Simulation summary

Within r2SCAN, the (0001) surface of HoCuGe (P63mc) is found to have a surface formation energy of 1.7 J/m2.
Within r2SCAN, orthorhombic PbGa2O4(010) surface (Ama2, orthorhombic) is found to have a surface formation energy of 0.9 J/m2.